Compound  Symmetry  Case  Functional  Remark  Result
Si–N bond-breaking reaction in the etching of SiCN by aqueous OH⁻ with N(CH3)4⁺, modeled by the Si(CH3)(NH2)2-NHSiH3 cluster  -  associative mechanism, not the lowest pathway located, 3 additional explicit waters, preformed etchant complex at 1 mol/L  r²SCAN-D4/SMD//B3LYP-D4  this method missed its lab check; ωB97M-V's Si-N barriers are far below those from measured etch rates  activation free energy at 25 °C (largest rise from the reactants or any earlier minimum) 77.9 kJ mol⁻¹
amorphous In-Ga-Zn oxide (In:Ga:Zn = 3:2:1)  -  O atom (bonded to 1 In, 1 Ga and 1 Zn at 1.82 to 2.07 Å), defect-free, quenched sample 7  r²SCAN with semicore states  such values missed their lab check; a learned potential made the glass  nuclear quadrupole coupling constant C_Q of ¹⁷O 6.10 MHz
Be and Zr co-doped wurtzite GaN (8.33% and 8.33% of cation sites, respectively)  -  zero pressure, single Ga40Be4Zr4N48 SQS realization, uniform (no nucleation or domain walls) switching through the layered hexagonal structure  HSE06 on r²SCAN+rVV10 geometries  -  computed electronic band gap (at the transition state) 2.66 eV
layered hexagonal (held flat) AlN with Ca on 16.7% of the cation sites and Ti on 16.7% of the cation sites  -  clamped to the wurtzite phase's (0001) plane at +1% biaxial strain, one quasi-random Al32Ca8Ti8N48 cell  PBEsol  not checked against measurements  energy above the wurtzite film 228.1 meV per formula unit
Si-for-Ga substitution in a freestanding monolayer of GaTe  -  -  HSE06  not checked against measurements  formation energy when neutral (from diamond-structure Si and solid Ga) 2.05 eV
monoclinic ZrO2  P21/c  Hf on Zr's site next to a vacancy of O, charge +2, on the O site with 3 Zr at 2.05 to 2.16 Å, atom: Hf with 6 O at 2.02 to 2.14 Å, part of the defect  r²SCAN ΔSCF  such values missed their lab check, which had only other elements; the frozen core may make Hf's shifts 10 to 20% too large  Hf 4f core-level binding energy shift relative to substitutional Hf on the Zr site in charge state 0 0.47 eV; initial-state component of the Hf 4f XPS chemical shift, referenced to hafnium substituting for zirconium in the 0 charge state 0.44 eV; core-hole screening contribution to the Hf 4f binding-energy shift with respect to substitutional Hf_Zr with charge 0 0.03 eV
layered hexagonal phase of AlN containing calcium at 8.33% and zirconium at 8.33% of the cation sites, constrained to stay flat  -  film constrained in plane to the (0001) net of the wurtzite phase, equibiaxial strain -1%, alloy modeled by one Al40Ca4Zr4N48 SQS  LDA  not checked against measurements  lattice parameter a 3.157 Å; cell parameter c 4.546 Å
amorphous indium gallium zinc oxide with an atomic ratio of In:Ga:Zn = 5:1:6  -  In atom (neighbours O at 2.04, 2.09, 2.14, 2.16 and 2.29 Å; nearest metal In at 3.07 Å; 2.15 Å from the defect) at an O vacancy (charge +2; the missing O was bonded to 3 In; nearest metals In at 2.1 Å, In at 2.3 Å, In at 2.4 Å, In at 3.0 Å and In at 3.2 Å)  HSE06 ΔSCF on r²SCAN geometries  not checked against measurements; a learned potential made the glass; without the cell's charged background, about 0.2 eV higher per unit of positive charge  In 3d core-level shift (CLS) from the mean In binding energy in the pristine film 0.24 eV
hafnium zirconium oxide (HfZrO4)  Pc, No. 7  defect pair of a Sc atom occupying a Hf lattice site and a C atom occupying an O lattice site, polar orthorhombic phase, Hf and Zr in alternate (001) planes, charge +2, spin 1/2, on the O site with 1 Hf and 2 Zr at a mean 2.11 Å, about C1 symmetry, nucleus: O with 1 C at 1.41 Å, 2 Zr at 2.19 to 2.35 Å and 1 Hf at 2.25 Å, 1.41 Å from the atom with the most spin  r²SCAN on HSE06 geometries  -  ¹⁷O nuclear quadrupole coupling e²Qq/h -6.46 MHz; Voronoi spin population of the atom 0.063 electrons
single Pt adatom on one-layer MoSe2  -  -  rev-vdW-DF2  the same calculation in r2SCAN+rVV10 missed its lab check on metal adatoms  Ead, free-atom reference (negative for exothermic adsorption) -2.939 eV
wurtzite GaN  P63mc  Mg on Ga's site, charge -1, C3v symmetry, local vibrational mode: the 2nd highest of 2, in a phonon gap  r²SCAN  -  fraction of the mode's kinetic energy localized on the defect's Mg atom 0.37; normalized kinetic energy distribution (KED) weight of the Ga atom contributing most to the mode out of 4 nearby 0.10; modal KE fraction (nearby Ga, 2nd highest value of 4) 0.10; fraction of the mode's kinetic energy on a nearby Ga atom (3rd largest contribution among 4 such atoms) 0.09; normalized kinetic energy distribution (KED) weight of the Ga atom contributing 4th most to the mode out of 4 nearby 0.04; fraction of the mode's kinetic energy on one N atom 2.04 Å from the defect Mg atom 0.03
oxygen vacancy in amorphous indium–tin oxide (In:Sn atomic ratio 1:1)  -  avg. over sites  HISS  a learned potential made the glass; not checked against measurements; some of its traps are shallow in r2SCAN, and may ionise in a larger cell  transition level ε(0/2+) measured down from the CBM -0.10 eV; depth of the ε(+2/0) transition level below the CBM, after any downhill hop at each charge -0.20 eV; +2/0 transition level below the conduction band, with both charges kept at one site 0.21 eV
rhombohedral YOF  -  Bi atom occupying an Y lattice site, chemical potentials referenced to the elemental phases  r²SCAN with HSE06 band edges  not checked against measurements  defect formation enthalpy with the Fermi energy at midgap 6.94 eV; energetically most favorable charge state, Fermi level halfway between VBM and CBM 0.00 e
α-Ge  -  defect pair of a substitutional S impurity and a substitutional Al impurity, total magnetic moment 1 μB for q = 0 and 0 μB for q = -1  DD-r²SCAN  it has rearranged away from the named sites  total mass-weighted distortion ΔQ (0/-1) 6.26 amu^½ Å; maximum atomic displacement between charge states 0 and -1 0.76 Å
α-cristobalite SiO2(101) slab terminated by 4.9 single Si–OH groups per nm² of surface  -  etch step (*O)SiF3 + ClF3(g) → *OClF2 + SiF4(g) (ClF3 breaking the last Si-O back bond; once the site has reacted with 2 HF), 1.63 nm² slab model  r²SCAN+rVV10  the saddle covers only a later part of the step  Si-F distance at the transition state (a bond that the reaction forms) 1.72 Å; O-Cl distance at the transition state (a bond that the reaction forms) 2.15 Å; fluorine–chlorine separation in the transition state for the bond that breaks 2.20 Å; silicon–oxygen separation in the transition state for the bond that breaks 1.97 Å
Al(CH3)F2(ads) → Al(CH3)F(ads) + F(ads) on the Rh(100) surface  -  -  RPBE//rev-vdW-DF2  this method puts whole depositions too far uphill  ΔE_rxn (species adsorbed separately) 0.80 eV
indium phosphide (InP)  F-43m, No. 216  ordered Bi-for-P substitution (1 per 8 P sites), cell formula In8P7Bi, SG F-43m, charge 0, tensile axis [111], other σij = 0  r²SCAN  -  strain perpendicular to both the pulling direction and [1-10] at 15% axial extension -2.1 %; strain perpendicular to both the pulling direction and [1-10] at 16.2% axial extension -2.1 %; strain perpendicular to both the pulling direction and [1-10] at 17.5% axial extension -2.0 %
bixbyite In2O3  Ia-3  Sn on In's site next to a vacancy of In, in its lowest form at each charge  DD-r²SCAN  not checked against measurements  Ω_rel for q = -2 with EF at the valence-band maximum 3.6 Å³; V_rel (q = -2, EF = CBM) -7.8 Å³; minimum dE_f/dε over defect orientations for biaxial tensile strain in the (001) plane, q = -2, EF at the VBM -51 meV/%; upper bound over defect orientations of the formation energy change per unit tensile biaxial strain in the (001) plane, charge -2, Fermi level at VBM -24 meV/%; strain sensitivity of the defect formation energy under [110] uniaxial tensile stress, signed minimum over orientations (q = -2, Fermi level at VBM) -56 meV/%; maximum strain derivative of the defect formation energy over orientations, uniaxial tension along [110], charge state -2, Fermi level at the VBM 23 meV/%
hydrogen interstitial defect in a-In-Ga-O, In/Ga = 1/5  -  independent structural model 6 with 180 atoms  r²SCAN + transition-state theory  a learned potential made the glass; not checked against measurements  hydrogen/deuterium diffusion coefficient ratio, DH/DD, at 100 °C 1.6; hydrogen/deuterium diffusion coefficient ratio, DH/DD, at 200 °C 1.5
H at the CSL interface of Mo(110) with two graphene layers  -  most stable interstitial site, one solute atom per 1.12 nm², matched at 16:22 surface cells, rotated by 6.2°, graphene strained by -0.1% and -2.6%  r²SCAN+rVV10  not checked against measurements; an idealized interface, with no sites tried inside the graphene  segregation energy relative to an interstitial site in bulk Mo (negative = favorable segregation) -1.04 eV
Hf_Zn-doped Zn2SnO4 (P4122) at 12.5% site fraction, 3.1×10²¹ Hf/cm³  -  r2SCAN cell dimensions of the dopant-free crystal, periodic neutral dopants on 6-coordinate sites with O ligands, local point group 1, spin-orbit effects excluded  HSE06 on r²SCAN geometries  not checked against measurements; another form is close in energy, and other methods may prefer it; one dopant per cell can't show mixed charge states  no. of free carriers per dopant (host conduction or valence band) 0.00
HfO2:(Ba,Ta) in the polar Pca2₁ phase, on 6.25% and 12.5% of cation sites respectively  -  zero stress, single Hf26Ta4Ba2O64 SQS, homogeneous polarization switching via the tetragonal phase  PBEsol  not checked against measurements; the tetragonal structure is no minimum here, so the path may pass by others  ΔEsw (switching barrier) 48.4 meV per formula unit; relative energy of the reversed state (initial state = 0, dopants not redistributed) -15.9 meV per formula unit; spontaneous polarization Ps (half the switched charge along c) 53.4 μC cm⁻²
CCCHC(CF2)O on Al/Cu-terminated θ-CuAl2(101)  -  -  RPBE//rev-vdW-DF2  the same calculation in rev-vdW-DF2 missed its lab check  formation energy w.r.t. CH4(g) + H2O(g) + HF(g) + H2(g) 10.07 eV
Si-F hydrolysis of Si(SiH3)3-F by H2O (halogen-etched Si cluster model, aqueous)  -  associative pathway in pure water, 2 extra explicit H2O  ωB97M-V/SMD//B3LYP-D4  this method missed its lab check; in ωB97M-V/SMD it lies below a neighboring minimum, so is no barrier from that side  TS2 free energy referenced to the free reactants (H-transfer step, T = 25 °C) 74.5 kJ mol⁻¹
CoCl2(10-14)  -  ligand transfer Cl* + H(Me2amd) → Me2amd* + HCl (Me2amd = N,N'-dimethylacetamidinate), which hands Me2amd to a top Co atom (originally bonded to 5 Cl), 1.49 nm² cell  RPBE//r²SCAN+rVV10  r2SCAN+rVV10 missed its lab check on barriers; a lower path may exist; the saddle may be that of another motion  intrinsic activation energy (relative to the adsorbed reactant) 1.79 eV; TS energy relative to separated reactants 1.33 eV; backward barrier from the adsorbed product state 0.05 eV
gaseous Cu(hfac)2  -  name: bis(hexafluoroacetylacetonato)copper  G0W0@ωB97X-D3(BJ)//ωB97X-D3(BJ)  not checked against measurements  ionisation energy of occupied level 19, counted from the highest, degenerate levels grouped 15.2 eV; ionisation energy of occupied level 20, counted from the highest, degenerate levels grouped 15.3 eV; ionisation energy of occupied level 21, counted from the highest, degenerate levels grouped 15.6 eV; ionisation energy of occupied level 22, counted from the highest, degenerate levels grouped 15.7 eV; ionisation energy of occupied level 23, counted from the highest, degenerate levels grouped 15.7 eV; ionisation energy of occupied level 24, counted from the highest, degenerate levels grouped 15.9 eV
fluorinated α-Al2O3(0001) (5.1 nm⁻² terminal F, 5.1 nm⁻² bridging F)  -  etch step *AlF + *O + HF(g) → *AlF-F + *O-H (HF splitting its H-F bond), at a site with one Al that starts bonded to O at 1.78, O at 1.80, O at 1.88, O at 1.92, O at 1.97 and F at 1.89 Å, 1.37 nm² cell  r²SCAN+rVV10  not checked against measurements; an adsorbed atom ends beneath the surface; other bonds change too  net energy change from non-interacting reactants to product at the preferred site among those tested 0.54 eV
(2×2) adatom and rest-atom reconstruction of bare Si(111)  -  surface Si atom (bonded to 2 Si, and to 2 O of the adsorbate; 0.4 Å above the adsorbate-free surface's top heavy atom) beside reacted acetylacetone (enol) (split into C5H7O2 (on Si) and H (on Si)), adsorbate coverage of 0.65 per nm²  r²SCAN ΔSCF on r²SCAN+rVV10 geometries  the real surface's full reconstruction is left out; other products may be lower  binding energy Eb of the silicon 2p3/2 level with respect to the vacuum level of the surface without adsorbates (calibrated to one measured line) 106.20 eV; Si 2p3/2 CLS relative to the substrate component 2.12 eV; Si 2p3/2 BE shift from the substrate line (initial-state part only) 1.85 eV; final-state (screening) contribution to the Si 2p3/2 binding energy shift from the substrate line 0.27 eV
post-reaction complex for the gas-phase ligand metathesis SiF3CH2CH3 + Zn(C2H5)2 → SiF2(CH2CH3)2 + Zn(C2H5)F  -  total electron spin 0  r²SCAN-D4//ωB97X-D3(BJ)  not checked against measurements  H − H(separated reactants) at 298 K -6.4 kJ mol⁻¹
H3O⁺-assisted cleavage of the W–N bond in WO2(OH)-NHWO2OH (a model cluster for the oxidized tungsten nitride surface) by HF in water  -  extra explicit H2O: 3, etchant: 1 M and pre-associated, path: alternative to the lowest found, first step: metal binds the incoming group  PBE0-D3(BJ)/SMD//B3LYP-D4  this method missed its lab check; the metal has fewer neighbors than in many solids, so may react far more easily than its film; the metal may hold too few waters; ωB97M-V's barriers on metals are below measured ones; forms with a further bridge, which can be much lower, were left out  activation free energy at 25 °C (largest rise from the reactants or any earlier minimum) 27.2 kJ mol⁻¹
tetragonal indium aluminum phosphide (InAlP2)  P-4m2, No. 115  Si atom occupying an Al lattice site  DD-RSH-CAM  this method missed its lab check  transition level ε(0/1+) measured from the VBM 2.32 eV; transition level ε(0/1+) measured down from the CBM 0.05 eV
HCOOH(ads) → HCO(ads) + OH(ads) on Ru(10-15) at an acac precoverage of 1.8 nm⁻²  -  1.69 nm² cell, acac: acetylacetonate  harmonic transition-state theory on optB88-vdW//rev-vdW-DF2  the same calculation in rev-vdW-DF2 missed its lab check on clean surfaces' barriers  base-10 logarithm of the forward reaction rate constant in s⁻¹ at 200 °C 9.4; base-10 logarithm of the forward reaction rate constant in s⁻¹ at 300 °C 10.1; base-10 logarithm of the forward reaction rate constant in s⁻¹ at 400 °C 10.6; log10 kb (s⁻¹ per site, unit coverages) at 300 °C 0.3